First-principles data

Q: What does rev-vdW-DF2 give for the transition state for S diffusion into Sc-terminated ScSi(010) (axes c < a < b, 1.7 S atoms/nm², between its most stable site up to 2.15 Å deep and that 2.15 to 4.3 Å deep) (remark: a whole plane shifted sideways, so it may depend on the slab's size; the saddle leads to a state with a displaced host atom)?
A: The maximum relaxation distance of any host atom is 1.12 Å and the elastic energy of the host crystal is 3.26 eV.

Task: estimate the rev-vdW-DF2 result for subsurface N_i in Rh(100) (N coverage 5.2 atoms/nm² (3 per cell), most weakly bound atom at its most stable site 2.15–4.3 Å below the surface, the rest staying adsorbed).
Answer: greatest distance moved by a host atom under the combined influence of the cell's N atoms 0.26 Å and substrate deformation energy per supercell caused by all its N atoms 0.99 eV

Q: What does rev-vdW-DF2 give for an adatom of nitrogen on the NiAl(100) surface terminated by aluminum atoms (3 N* per cell, areal density 4.5 nm⁻², weakest-binding N at its minimum-energy site, other N* staying adsorbed)?
A: The greatest distance moved by a host atom under the combined influence of the cell's N atoms is 0.29 Å and the substrate deformation energy per supercell caused by all its N atoms is 0.36 eV.

Q: What does rev-vdW-DF2 give for F_ad on the (100) face of Ir (F at its most stable site, 1.7 atoms/nm²) (remark: the real surface reconstructs, unlike this one)?
A: The maximum relaxation distance of any host atom is 0.10 Å and the elastic energy of the host crystal is 0.11 eV.